DFT results

We ran r²SCAN on the barium gold indium germanide Ba2Au3In4Ge (P-4m2) and found that its real part of the dielectric constant at a wavelength of 633 nm is -7.9 and its imaginary part of the dielectric constant at a wavelength of 633 nm is 17.